Simulation summary

Q: What does DFT-r2SCAN give for the (1-10) surface of CuTcO4 (P-1)?
A: The energy change upon H2O adsorption on a metal or metalloid ion is -0.93 eV, the energy change upon NH3 adsorption on a metal or metalloid ion is -1.49 eV and the adsorption energy difference (H2O minus NH3) at a metal or metalloid cation site is 0.57 eV.

Q: What does DFT-r2SCAN give for Ge2Ir4O3 (R-3m, no. 166)?
A: The ΔEf is -0.52 eV per atom.